When vacancy-trapped phosphorus in Al (Fm-3m) (P at a site neighboring 12 Al) is calculated with r²SCAN, the partial charge on phosphorus from Bader analysis is -1.78 e and the phosphorus atomic volume V from Bader partitioning is 23.4 Å^3.
When P_i migration in TiSi2 (Cmcm) (stable site: P on an Si site with the Si kicked out, topmost saddle for [001] hopping, P surrounded by 4 Si and 4 Ti, host Si pushed off-site) is calculated with r²SCAN, the partial charge on phosphorus from Bader analysis is -1.80 e and the phosphorus atomic volume V from Bader partitioning is 17.8 Å^3.
When a surface P atom (bonded to H and 3 In; 0.3 Å below the adsorbate-free surface's top heavy atom) beside the adsorbed product of the step N2H4 → NHNH2* + H* (N2H4 dissociates at a bond to H) on clean InP(110) slab (at a coverage of 0.68/nm²) is calculated with r²SCAN on r²SCAN+rVV10 geometries (remark: the product may have lower forms), the Bader charge on P in the ground state is -0.17 e and the Bader charge on P in the core-hole state, including the charge of the hole is -0.50 e.
When a P atom (bonded to 3 N, and to Cu of the surface) of intact adsorbed P(NMe2)3 on clean (111) surface of copper (at a coverage of 1.14/nm²) is calculated with r²SCAN on r²SCAN+rVV10 geometries, the Bader charge on P in the ground state is 2.24 e, the Bader charge on P in the core-hole state, including the charge of the hole is 1.59 e and the adsorbate's uptake of Bader electrons in response to core ionisation (overstates the charge transfer) is 0.70.